First-principles data

We ran RPBE on rescaled r2SCAN geometries on brittle cleavage on a (111) plane containing an interstitial helium layer in elemental rhodium in Fm3̄m, #225 (4.0 He atoms/nm² (1 per 4 primitive surface cells), charge-neutral supercell, cleaved between atomic layers 2.19 Å apart) (remark: not checked against measurements; may be of another magnetic state) and found that its change in relaxed cleavage energy per helium atom (energy of segregation from the crystal to the cleaved surface, negative means embrittlement) is -5.15 eV, its relative change in relaxed cleavage energy compared with the pristine crystal is -87.8 % and its relaxed work of separation W_sep (both surfaces combined) is 0.447 J m-2.